Calculated properties

crystal, symmetry, theory, ε_p of occupied O states [eV]
Ba3Ta3O6(BO3)2, "P-62m, hexagonal", r2SCAN, -7.15